First-principles data

hexagonal BN, hydrogen in an interstitial position complexed with a nitrogen-on-boron antisite, at the measured lattice, charge 0, spin 1/2, about Cs symmetry, nucleus: B with 3 N at 1.42 to 1.46 Å, 2.92 Å from the atom with the most spin, mean of 2 alike; r2SCAN on HSE06 geometries (remark: in a test radical the isotropic part was over 25% off the all-electron value); ¹¹B Fermi contact term A_iso -0.11 MHz; A_dip(¹¹B) (A∥ = A_iso + 2A_dip) 0.76 MHz